First-principles data

When Ba₂Ni(PO₄)₂ in P2₁/c is calculated with r2SCAN+U, the number of 5p electrons per barium atom in filled states is 5.9, the occupied Ba 5p band centre relative to the VBM is -10.37 eV, the number of 3d electrons per nickel atom in filled states is 8.2, the occupied Ni 3d band centre relative to the VBM is -2.29 eV, the number of 3p electrons per phosphorus atom in filled states is 1.1 and the occupied P 3p band centre relative to the VBM is -4.80 eV.
We ran r2SCAN+rVV10 on Au4Sn2Bi3 in C2/m and found that its ε_2^inter(0.5 eV) is 167, its ε_2^inter(0.75 eV) is 91, its ε_2^inter(1 eV) is 55, its ε_2^inter(1.25 eV) is 40, its ε_2^inter(1.5 eV) is 32 and its ε_2^inter(2 eV) is 20.
We ran r2SCAN+rVV10 on GaS in P6̄m2 and found that its minimum gallium–sulfur bond distance d_min is 2.33 Å.
We ran r2SCAN shifted to the HSE06 gap on BiAuO₂ in R3̄m and found that its computed energy difference ΔE (absorption onset minus band gap) is 1.50 eV, its lowest photon energy with direct absorption coefficient α_dir ≥ 10 μm⁻¹ is 3.60 eV, its absorption coefficient at 589 nm from direct transitions is 0.00 per μm and its ideal solar cell efficiency for a 0.5 μm thick absorber with direct absorption only is 2.0 %.
We ran r²SCAN on CsBaPaS₄ in I4mm and found that its E_g (r2SCAN, no SOC) is 1.77 eV.
When ScMnCoGe2 in I-4m2 is calculated with r²SCAN, the magnitude of the Mn quadrupole coupling constant is 12.2 MHz, the highest nuclear quadrupole resonance frequency of manganese is 3.67 MHz, the principal component of the electric field gradient at the cobalt site is 4.39 ×10²¹ V/m², the asymmetry parameter of the electric field gradient at Co is 0.00, the magnitude of the Co quadrupole coupling constant is 44.6 MHz and the highest nuclear quadrupole resonance frequency of cobalt is 9.56 MHz.
We ran r2SCAN+U on Ag₂CuBrCl₃ in R3̄m and found that its Bader partial charge averaged over Ag sites is 0.67 e, its Bader partial charge averaged over Cu sites is 0.75 e, its Bader partial charge averaged over Br sites is -0.40 e and its Bader partial charge averaged over Cl sites is -0.57 e.
When Cs₂HgSn₃S₈ in P2₁2₁2₁ is calculated with r2SCAN+rVV10 shifted to the HSE06 gap, the a-axis refractive index at 589 nm is 2.39, the RI at 589 nm (along b) is 2.36 and the real part of the refractive index for E ∥ c at 589 nm is 2.40.
We ran r2SCAN shifted to the HSE06 gap on Li₃Y₃HfSe₈ in R3̄m and found that its ordinary refractive index at 589 nm is 2.82 and its real part of the refractive index for E ∥ c at 589 nm is 2.58.
When Ba4BiTe3 in Pm-3m is calculated with r2SCAN+rVV10, the V/N is 43.7 Å³/atom.
When La₂Mg₄IrAg in Amm2 is calculated with r²SCAN, the Bader partial charge averaged over La sites is 1.17 e, the Bader partial charge averaged over Mg sites is 0.98 e, the Bader partial charge averaged over Ir sites is -3.65 e and the Bader partial charge averaged over Ag sites is -2.60 e.
When ScPdAuZn in F4̄3m is calculated with r²SCAN (remark: metallic, and in good metals electrons carry most of the heat), the K/μ is 4.62, the P-wave velocity V_P is 4.00 km s⁻¹, the transverse acoustic velocity is 1.64 km s⁻¹, the average elastic wave velocity v_m is 1.85 km s⁻¹, the Debye temperature is 217 K and the minimum lattice thermal conductivity is 0.62 W/m-K.
We ran HSE06 on Ni₂Fe₃V(PO₄)₆ in R3 and found that its computed direct gap E_g^dir is 2.58 eV.
When FeCo₆ in I4/mmm is calculated with r²SCAN (remark: metallic, and in good metals electrons carry most of the heat), the K/μ is 1.87, the P-wave velocity V_P is 6.32 km s⁻¹, the transverse acoustic velocity is 3.53 km s⁻¹, the average elastic wave velocity v_m is 3.93 km s⁻¹, the Debye temperature is 525 K and the minimum lattice thermal conductivity is 1.5 W/m-K.
We ran r²SCAN on WRh₂Pt₄ in C2/m and found that its volume-normalized absorption cross section of a small nanosphere in water (400–700 nm) is 7.7 μm²/μm³ and its volume-normalized absorption cross section of a small nanosphere in water (700–1350 nm) is 2.4 μm²/μm³.
We ran r2SCAN+rVV10 on ScPaI6 in C2/m and found that its Sc spin moment magnitude (with SOC) is 0.40 Bohr magnetons and its Pa spin moment magnitude (with SOC) is 1.25 Bohr magnetons.